1. Ga_Rh defect 2.3 Å beneath the Al/Rh-terminated (110) surface of RhAl: BEEF-vdW on rescaled rev-vdW-DF2 geometries (remark: the same calculation in rev-vdW-DF2 missed its lab check on pure metals) energy change on replacing one rhodium atom with gallium drawn from gaseous GaH3 less 3/2 H2, the removed atom going to solid rhodium 0.99 eV, segregation energy ΔE_seg referenced to a like site 4.3 Å beneath the surface (negative values favour this site) -0.71 eV
2. gaseous Ta(NtBu)F3, name: (tert-butylimido)trifluorotantalum: ωB97X-D3(BJ) interatomic distance d(Ta-N) 1.746 Å, distance between the central Ta atom and a coordinating F atom 1.887 Å, θ_F-Ta-F 111 deg, F–Ta–N valence angle 108 deg
3. amorphous SiO2 surface bearing 4.1 OH per square nanometer, etch step (*O)Si(OH)3 + H2O(g) → *OH + Si(OH)4(g) (H2O breaking the last Si-O back bond, with a neighbouring group of the surface as the proton's relay; once the site has reacted with 2 H2O), surface Si with pre-reaction bonds to O of 1.61, 1.61, 1.63 and 1.65 Å, of which the 1.63 Å one breaks, lateral cell area 1.45 nm²: HSE06-D3(BJ)//r2SCAN+rVV10 (remark: r2SCAN+rVV10 missed its lab check on barriers; one patch of a glass that a learned potential made; one site of one small amorphous model; the surface is metastable, as it has a lower form) activation barrier relative to the adsorbed reactants 1.50 eV, barrier height relative to the separated reactants 0.81 eV, backward barrier from the surface-bound products 1.04 eV, overall activation energy (maximum energy rise from any state to any later state, desorption included) 1.56 eV
4. CH2NH2 adsorbed on Si-terminated IrSi(011) (axes b < a < c): rev-vdW-DF2 d(C_ads–Ir_surf), shortest 2.14 Å, d(N_ads–Si_surf), shortest 1.92 Å, d_C–H of the adsorbed species 1.10 Å, d_C–N of the adsorbed species 1.52 Å, d_N–H of the adsorbed species 1.03 Å
5. the reaction CCHCHCCCO* → CCHCHCC* + CO* on Ir(211): RPBE//rev-vdW-DF2 (remark: not checked against measurements) energy of reaction with all species adsorbed separately -1.74 eV
6. gas-phase negative ion formation via e⁻ + SnH2(CO) → SnH(CO) + H⁻: PBE0-D3(BJ)//ωB97X-D3(BJ) (remark: not checked against measurements) thermodynamic energy threshold E_thr at 0 K 1.79 eV
7. Ge-Ge scission by H2O(l) (Ge model cluster: GeH2(OH)-GeH3), in neat water with 3 additional explicit waters, direct route without adduct formation: ωB97M-V/C-PCM//B3LYP-D4 (remark: this method missed its lab check; in ωB97M-V/SMD it lies below a neighboring minimum, so is no barrier from that side) TS2 free energy referenced to the free reactants (H-transfer step, T = 25 °C) 132.5 kJ/mol
8. platinum silicide Pt2Si3 (P6_3/mmc), r2SCAN-relaxed structure: PBEsol + Boltzmann transport with a constant mean free path (remark: not checked against measurements) transverse orbital magnetoresistance ratio averaged over three axes for field times mean free path of 100 T nm 1.5 %, transverse orbital magnetoresistance ratio averaged over three axes for field times mean free path of 1000 T nm 32 %, orbital LMR at B × MFP = 100 T nm (mean of three axes) 0.57 %, orbital LMR at B × MFP = 1000 T nm (mean of three axes) 9.9 %
9. BN (F-43m), Ta on B's site, charge +2, no free-carrier scattering, 1e20 defects/cm³: PBEsol (partly with r2SCAN force constants) + T-matrix and Boltzmann transport (remark: the same calculation in r2SCAN missed its lab check on dopants that give free carriers; from a small supercell, whose images affect the defect strongly) ⟨τph-def⁻¹⟩ at 3 THz (mass difference only) 9.6 ns⁻¹, ⟨τph-def⁻¹⟩ at 4 THz (mass difference only) 85 ns⁻¹, ⟨τph-def⁻¹⟩ at 6 THz (mass difference only) 520 ns⁻¹, ⟨τph-def⁻¹⟩ at 8 THz (mass difference only) 110 ns⁻¹, ⟨τph-def⁻¹⟩ at 12 THz (mass difference only) 54 ns⁻¹, ⟨τph-def⁻¹⟩ at 16 THz (mass difference only) 58 ns⁻¹
10. a-InGaZnO (In:Ga:Zn = 3:1:1), O atom (bonded to 3 In and 1 Zn; 3.28 Å from the defect) at interstitial H (charge +1; as a hydroxyl; nearest metals Ga at 2.5 Å, Zn at 2.6 Å, In at 2.7 Å, In at 2.9 Å and In at 3.1 Å): LAK on r2SCAN geometries (remark: such values missed their lab check; a learned potential made the glass) oxygen-17 quadrupolar coupling C_Q 3.44 MHz
11. amorphous InGaZnO4 (cooled at 270 K/ps), O atom (bonded to 1 In, 1 Ga and 1 Zn; 3.57 Å from the defect) at an O vacancy holding one H (charge +1; as H on metal; the missing O was bonded to 2 In and 1 Zn; nearest metals Zn at 1.9 Å, In at 2.1 Å, In at 2.3 Å, Ga at 3.2 Å and Ga at 3.3 Å): HSE06 on r2SCAN geometries (remark: such values missed their lab check; a learned potential made the glass) oxygen-17 quadrupolar coupling C_Q 5.36 MHz
12. bare Cu(111), band of the symmetric C-H stretch of CH3 bonded to C (one mode per cell) at the reacting site after the step EtSH → SEt* + H* (EtSH dissociates at a bond to H), 0.9 nm² cell: GGA-PBEsol (remark: such values missed their lab check in r2SCAN+rVV10; the product may have lower forms) vibrational frequency in the harmonic approximation 2912 1/cm
13. free pair of neutral boron and phosphorus atoms, zero of energy at infinitely separated atoms, lowest electronic state obtained: scalar-relativistic CCSD(T) (remark: not checked against measurements) interaction energy at a separation of 0.07 Å 9753.1 eV, interaction energy at a separation of 0.1 Å 5798.2 eV, interaction energy at a separation of 0.125 Å 4078.3 eV, interaction energy at a separation of 0.2 Å 1839.4 eV, interaction energy at a separation of 0.25 Å 1219.6 eV, interaction energy at a separation of 0.3 Å 838.4 eV
14. amorphous Al2O3 on amorphous InGaZnO4, model's only O atom bonded to two Zn and one In in the amorphous InGaZnO4 in a stack: PBEsol on HSE06 geometries (remark: atoms' shifts narrowly missed their lab check; one small model of the interface) initial-state O 1s BE shift vs. the mean BE inside a-InGaZnO4 0.01 eV
15. gas-phase reaction WF6 + cyclo[CH2SiH2CH2SiH2] → W(CH2SiH2CH2SiH2F)F5, second reactant: a molecular model of a carbosilane ring of two Si; surface modeled: a low-k organosilicate: PW6B95-D3(BJ)//ωB97X-D3(BJ) (remark: not checked against measurements) activation enthalpy ΔH‡ at 298 K for the singlet pathway from isolated reactants 133.9 kJ/mol
16. gas-phase dissociative ionization e⁻ + Zn(MeCp) → Zn + MeCp⁺ + 2 e⁻: r2SCAN-D4//ωB97X-D3(BJ) (remark: not checked against measurements; a ground state's spin is unsure) thermodynamic energy threshold E_thr at 0 K 8.48 eV